Calculated properties

At the PBEsol on r²SCAN+rVV10 geometries level, an unsupported 8-cation-layer Hf0.5Zr0.5O2 (101) slab cleaved from the tetragonal P42/nmc phase (3.6 x 3.6 x 5.2 Å reference cell for hkl, interleaved Hf and Zr planes, top and bottom surfaces each with 4 H2O adsorbed per 45 Å² cell) (remark: not checked against measurements) shows an E_form from bulk monoclinic P21/c and free molecular H2O at 0 K of 46.7 meV per cation and a bulk energy difference ΔE, parent phase minus monoclinic (P21/c) phase of 106.6 meV per cation.